Computed values

r²SCAN run on Sr2Ni5Ge3(0001) slab (No. 166), different cut, spin-unpolarized finished: γ_surf = 1.12 J/m2
Boltzmann equation in PET-MAD, on a structure that the potential relaxed and DFT didn't run on MgGa2GeP4 (No. 121), temperature: 300 finished: wave-like tunneling fraction of κ_L at room temperature from the Boltzmann transport equation with a machine learning potential = 0.39 %, MLIP-BTE ratio of four-phonon to total scattering for heat-conducting modes at room temperature = 7.6 %, Λ at κ_cum/κ_L = 0.5 (MLP-based phonon BTE, 300 K) = 353.0 nm, BTE-calculated a-axis lattice thermal conductivity κ_L at room temperature using a machine learning potential (MLP) = 30.69 W/(m·K), lattice thermal conductivity along the b axis at room temperature from the Boltzmann transport equation with a machine-learning potential = 30.69 W/(m·K), κ_ph ∥ c (300 K, BTE, ML potential) = 29.79 W/(m·K)
r2SCAN+rVV10 run on Cu2ZnS6(103) slab (No. 58) finished: γ_surf = 0.47 J/m2
r²SCAN run on CaBeO2 (P3121), (02-21) surface finished: γ_surf = 1.42 J/m2
r²SCAN run on HfSnO3 (R3m), (10-10) surface finished: γ_surf = 1.00 J/m2
r²SCAN run on Tm3S2 (No. 164) finished: mass per unit volume = 8.42 g/cm³, energy relative to the most stable decomposition products = 41 meV/atom, DOS at the Fermi level = 0.51 per eV per atom
r2SCAN+rVV10 run on WAs2Te2 (No. 160) finished: cell volume per atom = 25.6 A^3/atom
r²SCAN run on Ag (elemental silver) finished: mass per unit volume = 10.36 g/cm³, energy relative to the most stable decomposition products = 2 meV/atom, atomisation energy per atom = 2.87 eV atom⁻¹, DOS at the Fermi level = 0.26 per eV per atom [measured: density 10.53 g/cm³ (cast), cohesive energy 284.6 kJ/mol, or 2.95 eV per atom (fcc)]
r2SCAN+rVV10 run on Au2Hg (No. 71) finished: cell volume per atom = 18.4 A^3/atom
r2SCAN+U run on MnAlNbO5 (No. 2) finished: computed minimum direct band gap = 2.65 eV, computed SOC-corrected band gap = 2.58 eV
r2SCAN+rVV10 run on CaSO4 (calcium sulphate) (No. 121) finished: compression modulus = 75 GPa [measured: CaSO4 (anhydrite, Cmcm): bulk modulus 56.1 GPa]
r2SCAN+U with independent particles and r2SCAN+U's gap, where absorption reaches 1 per μm run on orthorhombic perovskite calcium manganate (remark: by direct transitions alone, 0.09 eV above the indirect gap) finished: photon energy at α = 1 × 10⁴ cm⁻¹ = 1.65 eV
r2SCAN, with independent particles run on BaOs2Si2 (No. 139) finished: film k at 193 nm = 1.73, n (film, λ = 193 nm) = 1.92, layer thickness d (OD = 3, λ = 193 nm) = 61 nm
r²SCAN run on AgCd2InSb4 (No. 7) finished: modulus of elasticity in shear = 21 GPa, modulus of elasticity in tension = 54 GPa
r2SCANh run on CrGeRuO6 (P42nm) finished: computed energy gap = 1.01 eV
anisotropic Eliashberg theory in r2SCAN run on Zr2Nb12N (No. 99), spin-orbit: if heavy finished: anisotropic Migdal–Eliashberg critical temperature T_c (r²SCAN, SOC-corrected where applicable) = 14.7 K
r2SCAN+rVV10 run on BaZn4Se5 (No. 115) finished: cell volume per atom = 24.0 A^3/atom
r2SCAN+D4 run on RaHg2Te3 (No. 63) finished: enthalpy of formation = -0.70 eV atom⁻¹
r²SCAN run on PdCu3Be4 (I4/mmm) finished: energy width of the hyperbolic regime = 0.00 eV, C* value in CIELAB colour space = 16, CIELAB lightness = 96, a* = -3, CIELAB b* = 15, smallest principal value of ħω_p = 8.44 eV
r²SCAN run on Sc2SeS (No. 187) finished: enthalpy of formation = -1.93 eV atom⁻¹
vdW-DF-cx run on IrTe2 (P2/m) finished: enthalpy of formation = -0.25 eV atom⁻¹
HSE06+D3 run on NaIn2GaSe3 (Pnnm) finished: computed energy gap = 1.37 eV
r2SCAN+rVV10 run on Tl2Ag2TeS(10-1) slab (No. 11) finished: γ_surf = 0.44 J/m2
r²SCAN run on Ti2BeB3 (Imm2) finished: mass per unit volume = 4.19 g/cm³, energy relative to the most stable decomposition products = 48 meV/atom, atomisation energy per atom = 6.14 eV atom⁻¹, DOS at the Fermi level = 0.27 per eV per atom
TASK run on AgGeTaO5 (No. 15) finished: computed smallest vertical gap minus fundamental gap at the TASK level = 0.08 eV
r²SCAN run on Ni3In2Sn (No. 191) finished: ρ(300 K) for 8 nm × 8 nm wire from r2SCAN = 12.1 micro-ohm cm
r²SCAN run on Re2Os7Pt (No. 187) finished: mass per unit volume = 22.15 g/cm³, energy relative to the most stable decomposition products = 44 meV/atom, atomisation energy per atom = 7.80 eV atom⁻¹, DOS at the Fermi level = 0.68 per eV per atom
r²SCAN run on SrAuHg4(12-30) slab (No. 174) finished: γ_surf = 0.40 J/m2
r²SCAN run on GdRuZnB6 (No. 55) finished: enthalpy of formation = -0.39 eV atom⁻¹
at 0 K, r2SCAN run on ZnHfN2 (No. 156) finished: largest clamped electro-optic coefficient = 3.20 pm/V, maximum clamped EO figure of merit n³r/ε_r (ε_r in the field direction) = 1.83 pm/V, clamped (n³r)_max = 67.3 pm/V
r²SCAN run on LiSn4 (No. 187) finished: signed spin polarisation of the current (majority +, minority −) = 0.00 %, smallest principal plasma frequency = 6.85 eV, maximum directional plasma frequency ω_p,max = 9.13 eV, ρλ product = 8.7 10⁻¹⁶ Ω m², ρ_0λ along the optimal transport axis = 7.7 10⁻¹⁶ Ω m², ρλ along the worst axis = 11.8 10⁻¹⁶ Ω m²
optB86b-vdW run on CsNa7Br2 (No. 123) finished: net spin moment = 0.00 μB/atom